Simulation summary

compound  system  method  remark  ¹⁷O quadrupole coupling constant (C_Q) [MHz]
non-crystalline InGaZnO4 formed by cooling at 3 kelvin per picosecond  O atom (bonded to 1 Ga and 2 Zn at 1.83 to 2.02 Å), defect-free, melt-quenched sample 7  r2SCAN with semicore states  such values missed their lab check; a learned potential made the glass  3.66